InPt2Sc, (110) film, around 9 angstroms thick, outermost indium swapped out for magnesium / LDA / work function Φ: 4.23 eV
Hf2ZnC (space group Cmcm), (001) surface, 6.7 Å film / HSE06 / work function Φ: 4.01 eV
PtPdNi2 (space group R3m), (11-20) surface, 8.0 Å film / HSE06 / work function Φ: 4.53 eV
Mg3Y4Ru2 (space group P2/m), (110) surface, 10.2 Å film / SG4 / work function Φ: 3.11 eV
Mg4Sc5Ni (space group P4/mmm), (110) surface, 9.0 Å film / r2SCAN / work function Φ: 3.43 eV
(110) Cu3RuY4 surface (space group P4/mmm), 7.2 Å slab / LDA / work function Φ: 3.02 eV
(100) Cu3Pd surface (space group I4/mmm), 5.5 Å slab / HSE06 (remark: doubtful: the k-mesh, or the interpolation on it, may be too coarse) / work function Φ: 4.33 eV
(100) Mo3W6Nb2 surface (space group C2/m), 14.2 Å slab / HSE06 / work function Φ: 4.19 eV